Simulation summary

Formula, Symmetry, Method, Remark, Formation energy from the elements [eV/atom]
Sc6Ag5Sn, Immm, HSE06, doubtful: it includes the strain energy of another functional's geometry, -0.38
Sc4CoPd2Zn, R-3m, AM05, doubtful: it includes the strain energy of another functional's geometry, -0.60